Calculated properties

formula & space group & case & method & remark & result \\
\hline
amorphous ZnSnO3 with one added Ir atom & - & in charge state -1, E_F = (E_VBM + E_CBM)/2, averaged over the most favourable site per cell & PBEsol on r2SCAN geometries & not checked against measurements; a learned potential made the glass & solution energy (against bulk Ir) 3.12 eV; solution energy (against a free Ir atom) -5.25 eV \\
vitreous SnO2 & - & one Ne atom, deepest energy well in a single cell, centered 2.35 Å from the closest atom of the undisturbed matrix, with a closest contact of 2.45 Å between Ne and O & r2SCAN+rVV10 & not checked against measurements; a learned potential made the glass & solution energy (from the free gas, negative if bound) 0.48 eV; zero-point correction to the solution energy 0.04 eV \\
vitreous ZrSiO4 & - & one H2 molecule, deepest energy well in a single cell, centered 2.79 Å from the closest atom of the undisturbed matrix, with a closest contact of 2.47 Å between H and O & r2SCAN on r2SCAN+rVV10 geometries & not checked against measurements; a learned potential made the glass & solution energy (from the free gas, negative if bound) -0.02 eV \\
TaSi2 (tantalum disilicide) & P6222, #180 & Pd at the Si position, chemical-potential range limited by precipitation of the pure elements or by vacancies forming spontaneously, without other compounds as competing phases & optB86b-vdW on r2SCAN geometries & not checked against measurements & solution energy (Ta-rich, Pd from bulk Pd) -0.09 eV; solution energy (Si-rich, Pd from bulk Pd) 0.59 eV \\
Al3Ni2 & P-3m1, #164 & W at the Ni position, chemical-potential range limited by precipitation of the pure elements or by vacancies forming spontaneously, without other compounds as competing phases & optB86b-vdW on r2SCAN geometries & not checked against measurements & solution energy (Ni-rich, W from bulk W) 3.68 eV; solution energy (Al-rich, W from bulk W) 2.14 eV \\
Ni3Si (trinickel silicide) & Pm-3m, #221 & Y at the Ni position, chemical-potential range limited by precipitation of the pure elements or by vacancies forming spontaneously, without other compounds as competing phases & PBEsol on r2SCAN geometries & not checked against measurements & solution energy (Ni-rich, Y from bulk Y) 2.34 eV; solution energy (Si-rich, Y from bulk Y) 1.63 eV \\
V2AlC (vanadium aluminum carbide) & P63/mmc, #194 & interstitial N, most favorable position, N surrounded by 3 Al and 2 V atoms, supplied by NH3 decomposition with H2 evolution & DFT-r2SCAN & not checked against measurements & solution energy (without zero-point energy) 0.20 eV; solution energy (with zero-point energy) -0.21 eV \\
amorphous Zr2Al2O7 with one added W atom & - & in charge state +5, E_F = (E_VBM + E_CBM)/2, averaged over the most favourable site per cell & r2SCAN+rVV10 on r2SCAN geometries & not checked against measurements; a learned potential made the glass & solution energy (against bulk W) 1.67 eV; solution energy (against a free W atom) -6.69 eV \\